Simulation summary

Formula	Symmetry	Method	Result
cubic Sr15CaGe16O48	Fm-3m, #225	r²SCANh	theoretical electronic band gap Eg with SOC included 2.03 eV; crystal density 6.28 g/cm³; decomposition energy ΔEd (compound minus competing phases) 83 meV atom⁻¹
cubic (NH4)8Zr(TeBr6)3Br6	Pm-3m, #221	HSE06+D3	theoretical electronic band gap Eg with SOC included 2.24 eV; crystal density 3.57 g/cm³; decomposition energy ΔEd (compound minus competing phases) -5 meV atom⁻¹
monoclinic Zn15SnSi16As16P16	C2, #5	r²SCANh	theoretical electronic band gap Eg with SOC included 0.63 eV; crystal density 4.14 g/cm³; decomposition energy ΔEd (compound minus competing phases) 39 meV atom⁻¹
Ca7Ti8GeTe8O48	P312	HSEsol	theoretical electronic band gap Eg with SOC included 3.11 eV; crystal density 4.67 g/cm³
Ge11SiN16	Pm	r²SCANh	theoretical electronic band gap Eg with SOC included 3.79 eV; crystal density 5.17 g/cm³; decomposition energy ΔEd (compound minus competing phases) 3 meV atom⁻¹
monoclinic ZnSn7(SCN)8F8	Cm, #8	r²SCAN+rVV10	theoretical electronic band gap Eg with SOC included 2.82 eV
monoclinic Al31Si16BiTe16	P2, #3	HSEsol	theoretical electronic band gap Eg with SOC included 0.87 eV; crystal density 3.51 g/cm³; decomposition energy ΔEd (compound minus competing phases) 68 meV atom⁻¹
Ag16BiAl15Se8S24	P1	HSE06	theoretical electronic band gap Eg with SOC included 2.21 eV; crystal density 4.30 g/cm³; decomposition energy ΔEd (compound minus competing phases) 24 meV atom⁻¹
triclinic Zn8Ge4Si4P15N	P1, #1	r²SCANh	theoretical electronic band gap Eg with SOC included 1.82 eV; crystal density 3.90 g/cm³; decomposition energy ΔEd (compound minus competing phases) 66 meV atom⁻¹
tetragonal BiGa15Te8Se32	I-4, #82	HSEsol	theoretical electronic band gap Eg with SOC included 1.52 eV; crystal density 5.52 g/cm³; decomposition energy ΔEd (compound minus competing phases) 20 meV atom⁻¹
monoclinic HfSn9O20	C2/m, #12	HSE06	theoretical electronic band gap Eg with SOC included 3.17 eV
triclinic Ba8CrRh7F40	P-1, #2	HSEsol	theoretical electronic band gap Eg with SOC included 3.25 eV; crystal density 5.58 g/cm³; decomposition energy ΔEd (compound minus competing phases) 46 meV atom⁻¹
tetragonal Li7AgMg48Sc8O64	I4/mmm, #139	HSE06	theoretical electronic band gap Eg with SOC included 4.64 eV
monoclinic Y11ScIn12S36	Pm, #6	HSE06+D3	theoretical electronic band gap Eg with SOC included 3.01 eV; crystal density 3.80 g/cm³; decomposition energy ΔEd (compound minus competing phases) 121 meV atom⁻¹
tetragonal MgCd11Zn4Se16	I-42m, #121	HSE06	theoretical electronic band gap Eg with SOC included 1.68 eV
monoclinic Ba16Ti7SnSe32	Cm, #8	HSEsol	theoretical electronic band gap Eg with SOC included 2.61 eV; crystal density 5.02 g/cm³; decomposition energy ΔEd (compound minus competing phases) 2 meV atom⁻¹